Calculated properties

Task: estimate the HSE06 result for substitutional cesium on the barium site (CsBa) in Ba3Sr3As4P2 (space group P-62m, No. 189) (1 of 9 replaced).
Answer: theoretical largest energy gap near the Fermi level 0.967 eV and theoretical energy gap between occupied and unoccupied states 0.000 eV

Q: What does HSE06 give for the (010) surface of SrAuSbSe3 (space group P21/m) (8.0 Å film)?
A: The electron affinity is 3.85 eV.

Q: What does r2SCAN give for a neutral arsenic vacancy defect (VAs) (site 1 of 4) in ordered Zr0.75Ti0.25As (space group P3m1, No. 156) (32-atom supercell, referenced to the pure elements)?
A: The defect formation enthalpy ΔHf is 3.75 eV.

Task: estimate the HSE06 result for a V6Mo2Mn(010) slab (space group C2/m, No. 12) (6.4 Å thin film).
Answer: electronic DOS in a window of about ±0.2 eV centered on the Fermi energy 0.773 states/eV per atom

Q: What does r2SCAN give for In2Ga3AlAs6 (space group Pmm2, No. 25)?
A: The lattice parameter along the a axis is 4.106 Å, the b lattice parameter is 12.33 Å and the unit-cell edge length c is 5.825 Å.

Task: estimate the HSE06 result for a (101) slab of AuCu8 (~10 Å thick ({311} of the parent cubic lattice), outermost Cu replaced by Pd).
Answer: workfunction 4.67 eV

Task: estimate the HSE06 result for a CaPt3Si(100) slab (space group I4mm, No. 107) (8.0 Å thin film).
Answer: theoretical bandgap 0.00 eV

Q: What does r2SCAN give for a (100) slab of Ni3Ge (≈9 Å thick, Ni → Cu substitution at the outermost Ni sites) (remark: doubtful)?
A: The electronic DOS in a window of about ±0.2 eV centered on the Fermi energy is 0.649 states/eV per atom.

Q: What does PBEsol give for a HfCoSi(010) slab (space group Pnma, No. 62) (9.5 Å thin film)?
A: The theoretical bandgap is 0.00 eV.

Task: estimate the r²SCAN+D3(BJ) result for Al2InGaSe2S2 (space group Cm, No. 8).
Answer: avg. distance from Al to its 4 NNs 2.427 Å

Task: estimate the LDA result for a Ti2RuB2(100) slab (space group P4/mbm, No. 127) (11.6 Å thin film) (remark: doubtful: it includes the strain energy of another functional's geometry).
Answer: specific surface energy 3.98 J m-2

Task: estimate the PBEsol result for K2MgGeS4 (space group I-42m, No. 121).
Answer: enthalpy of formation -1.07 eV/atom

Task: estimate the LDA result for substitutional antimony on the tellurium site (SbTe) in CsRbTeSe (space group P3m1, No. 156) (1 of 9 replaced) (remark: doubtful).
Answer: theoretical largest energy gap near the Fermi level 0.252 eV

Q: What does HSE06 give for a ScZrTaO6(100) slab (space group P42nm, No. 102) (9.6 Å thin film)?
A: The ⟨dNN⟩ is 1.951 Å, the slab thickness between the outermost nuclei is 9.244 Å and the minimum interatomic distance is 1.852 Å.

Q: What does PBEsol give for a Cr2GaC(11-20) slab (space group R-3m, No. 166) (8.5 Å thin film) (remark: doubtful: differences from other cells or methods may come from unequal k-meshes, smearings or other settings)?
A: The maximum site-projected spin moment is 2.037 Bohr magnetons.

Task: estimate the LDA result for BeZnCuGaSe4 (space group I-4, No. 82).
Answer: electron effective mass 0.10 m_0